DFT results

When CaNiSb (I4₁md, tetragonal) is calculated with PBE, the average volume per atom is 23.0 Å³ per atom.

When AuAgSn (R3m, rhombohedral) is calculated with PBEsol (remark: doubtful), the average electron speed at the Fermi level is 9.721 10⁵ m/s.

When In3Ga2Al3N8 (P3m1) (-1.2% uniaxial strain along [11-20]) is calculated with PBE, the average transverse strain is 0.302 %.

We ran PBE on TiWAl₄ (F222, orthorhombic) and found that its average volume per atom is 16.0 Å³ per atom.

We ran PBE+D3(BJ) on ordered AlSe₀.₇₅S₀.₂₅ (P3m1, trigonal) and found that its average volume per atom is 23.8 Å³ per atom.

We ran PBEsol on HgSiBi2 (P3m1) (at 3 GPa) and found that its average volume per atom is 31.8 Å³ per atom.

When Cd4S3Se (P-43m) (-2% uniaxial strain along [110]) is calculated with PET-OMAD-S (machine-learned potential), the average volume per atom is 25.4 Å³ per atom.

When TaWS2Se2 (P3m1) (-3% biaxial strain in the (0001) plane) is calculated with PBE+D3(BJ), the average volume per atom is 18.3 Å³ per atom.

We ran PBEsol on chromium disulfide (Fd3̄m, cubic) (+3% biaxial strain in the (001) plane, other dimensions held) and found that its total magnetic moment per atom is 0.68 μB/atom.

We ran PBE on NiCu (I4₁/amd, tetragonal) (+2.25% biaxial strain in the (001) plane, other dimensions held) and found that its density of states at the Fermi level is 1.107 states/eV per atom and its average electron speed at the Fermi level is 1.865 10⁵ m/s.

When cubic perovskite barium metagermanate is calculated with MACE-MPA-0 (machine-learned potential), the E_form is -2.20 eV atom⁻¹.

We ran WC on Cs₂FeGaS₄ (C2, monoclinic) (-3% biaxial strain in the (001) plane) (remark: doubtful) and found that its electron effective mass m* is 3.52 m_0.